Computed values

- freestanding (111)-oriented cubic Fm-3m HfO<sub>2</sub> thin film with a thickness of 5 cation layers, at +3% biaxial strain, bare, held to its symmetry: r2SCAN+rVV10 (remark: the same calculation in HSE06 missed its lab check; keeps its phase only while its symmetry is held; the k-mesh can miss a band edge) ionisation energy from the bulk band edge (mean of both faces) 6.94 eV
- TiI3 adsorbed on Si-terminated C49-TiSi2(021) (axes a < c < b): RPBE//rev-vdW-DF2 (remark: the same calculation in rev-vdW-DF2 missed its lab check on binding energies) ΔG<sub>ads</sub> (harmonic approximation, 200 °C, 10 Pa) 0.13 eV, ΔG<sub>ads</sub> (harmonic approximation, 300 °C, 10 Pa) 0.41 eV, ΔG<sub>ads</sub> (harmonic approximation, 400 °C, 10 Pa) 0.70 eV
- RhTaSi in Pnma, geometry optimized at the r²SCAN level, axis convention b < a < c: r2SCAN + spin-orbit coupling Fermi velocity averaged over the Fermi surface 2.97 ×10⁵ m/s
- dissociation step *Ni(CO)<sub>2</sub> → *Ni(CO) + *CO on the (111) facet of NiSi terminated by both Ni and Si: harmonic transition-state theory on rev-vdW-DF2 (remark: this method missed its lab check on barriers; no saddle was found on the path) log10 of the forward rate constant in s⁻¹ at 200 °C 11.5, log10 of the forward rate constant in s⁻¹ at 300 °C 11.8, log10 of the forward rate constant in s⁻¹ at 400 °C 12.0, log10(k<sub>rev</sub>/s⁻¹) at 300 °C, per site at unit coverages 9.0
- amorphous SiO<sub>2</sub> surface bearing 4.1 OH groups per nm², reaction O-[C4H12NSi]* + HfCp2Me2 → O-Hf(C5H5)2Me* + [C4H12NSi]Me (HfCp2Me2 = bis(cyclopentadienyl)dimethylhafnium) at a full inhibitor layer of bis(dimethylamino)dimethylsilane (bound by SiMe2(NMe2)2 + H* → SiC4H12N* + C2H7N; 2.1 per nm²), supercell area 1.45 nm², p<sub>gas</sub> = 10 Pa: transition-state theory on rev-vdW-DF2//r2SCAN+rVV10 (remark: not checked against measurements; a higher saddle may lie on the way; from a constrained structure, not a true saddle; one patch of a glass that a learned potential made; the slab has a lower form; with estimated vibrations) log10 of net reaction events per site per second at 150 °C, disregarding competing reactions -28.3, log10 of net reaction events per site per second at 250 °C, disregarding competing reactions -23.4, log10 of net reaction events per site per second at 350 °C, disregarding competing reactions -20.0
- interstitial F in amorphous In-Zn oxide (In:Zn = 1:1), at a site where it rests at charge -1 as a fluoride ion, with F bonded to Zn at 2.04 Å, Zn at 2.09 Å, In at 2.16 Å, Fermi level at the conduction band minimum, against ½F2: DD-PBE0 (remark: a learned potential made the glass; not checked against measurements; one site in one model; includes a lasting rearrangement of the glass) formation energy of the defect in the -1 charge state -3.27 eV
- a-SiCN:H with 39 at.% H (modeled as Si<sub>36</sub>N<sub>22</sub>C<sub>28</sub>H<sub>54</sub>), reaction Si-N + CH3OH → Si-OCH3 + H-N of one molecule with one Si-N bond, N bound to 3 Si is displaced from Si with 2 N and 2 C ligands, at a single representative 1.72 Å bond forming Si–N–Si angles of 113° and 121°: r2SCAN on r2SCAN+rVV10 geometries (remark: barely checked against measurements; the glass is a bond-switching model; probably about 0.2 eV too low, to judge by coupled cluster on molecules; the attacked bond doesn't fully break) reaction barrier measured from the free molecule and the empty glass 1.97 eV, activation energy relative to the molecule's lowest-energy state next to the bond 2.25 eV
- breakup of the free negative ion AsClBr⁻ into AsBr⁻ and Cl fragments: ωB97M-V//ωB97X-D3(BJ) (remark: not checked against measurements; a ground state's spin is unsure) dissociation energy at 0 K 3.58 eV
- gas-phase dissociative ionization e⁻ + SiMe2F → SiMe2⁺ + F + 2 e⁻: r2SCAN-D4//ωB97X-D3(BJ) (remark: not checked against measurements) 0 K thermochemical threshold energy 13.26 eV
- amorphous Ga-Zn mixed oxide with a molar Ga-to-Zn ratio of 2:1, Ga atom (bonded to 4 O; 3.02 Å from the defect) at interstitial H (charge -1; as a hydroxyl; nearest metals Ga at 2.4 Å, Zn at 2.4 Å, Ga at 2.7 Å, Ga at 2.9 Å and Ga at 2.9 Å): HSE06 on r2SCAN geometries (remark: such values missed their lab check; a learned potential made the glass; metals trap two of the electrons, and in HSE06 such forms are almost never as stable as charge +1; includes a lasting rearrangement of the glass) quadrupole interaction constant C_Q of the ⁷¹Ga nucleus 11.0 MHz
- SiCl(CH<sub>3</sub>)<sub>3</sub>* → SiCl(CH<sub>3</sub>)<sub>2</sub>* + CH<sub>3</sub>* on Co(0001): RPBE//rev-vdW-DF2 (remark: the path may rise further; only an estimate, as no saddle converged; further bonds break past the saddle) saddle-point energy with respect to the gaseous reactant 1.95 eV
- 4H-SiC in P63mc, interstitial Mo, 4H polytype, charge 0, atom: Si with 4 C at 1.79 to 1.88 Å, 4.0 Å from the defect: r2SCAN ΔSCF (remark: such values missed their lab check; the frozen core may make Si's shifts 10 to 20% too large) Si 2p core-level shift relative to the same site in the perfect crystal -0.22 eV, Si 2p core-level binding energy shift relative to the average over Si sites in the perfect crystal -0.23 eV, initial-state Si 2p binding-energy shift with respect to the corresponding site in the pristine crystal -0.19 eV, final-state contribution to the Si 2p core-level shift relative to the same site in the perfect crystal -0.03 eV